- reaction Rh(cod)Cp(g) + 69/4 O2(g) → Rh(s) + 13 CO2(g) + 17/2 H2O(g), cod: 1,5-cyclooctadiene: CCSD(T) with measured sublimation enthalpies reaction enthalpy ΔH at T = 298 K -76.98 eV
- RuCl4(g) + 2/3 B2H6(g) → Ru(s) + 4/3 BCl3(g) + 2 H2(g): ωB97M-V with measured sublimation enthalpies (remark: this method missed its lab check) reaction enthalpy ΔH at T = 298 K -4.90 eV
- reaction Ti(N(CH3)2)3Cp(g) + 2 SiH3CH3(g) → TiSi2(s) + 7/5 CpH(g) + 3 CH3NCH2(g) + 29/5 H2(g): ωB97M(2) with measured sublimation enthalpies and rev-vdW-DF2's formation energy of the solid (remark: the same calculation in ωB97M-V missed its lab check) reaction enthalpy ΔH at T = 298 K 5.18 eV
- reaction 3 MoO2Cl2(g) + 4 CO(g) → Mo(s) + 2 MoOCl3(g) + 4 CO2(g): CCSD(T) with measured sublimation enthalpies reaction enthalpy ΔH at T = 298 K -2.09 eV
- reaction Ir(C2H4)2Cp(g) + 9 HCOOH(g) → Ir(s) + 18 CO(g) + 31/2 H2(g): CCSD(T) with measured sublimation enthalpies reaction enthalpy ΔH at T = 298 K 12.05 eV
- reaction 2 WO2Cl2(g) → W(s) + WOCl4(g) + 3/2 O2(g): ωB97M-V with measured sublimation enthalpies (remark: this method missed its lab check) reaction enthalpy ΔH at T = 298 K 6.84 eV
- reaction 5 AlH3(N(CH3)3)(g) + TiF4(g) → Al3Ti(s) + 2 AlHF2(g) + 5 N(CH3)3(g) + 13/2 H2(g): ωB97M(2) with measured sublimation enthalpies and rev-vdW-DF2's formation energy of the solid (remark: the same calculation in ωB97M-V missed its lab check) reaction enthalpy ΔH at T = 298 K -0.22 eV
- the reaction MoCl5(g) + 13/2 SiHCl3(g) → MoSi2(s) + 9/2 SiCl4(g) + 13/2 HCl(g): CCSD(T) with measured sublimation enthalpies and rev-vdW-DF2's formation energy of the solid reaction enthalpy ΔH at T = 298 K -1.56 eV